We ran r2SCAN+rVV10 on PaTlLiSe3 in P2_1/m, #11 and found that its effective mass of electrons is 5.90 mₑ.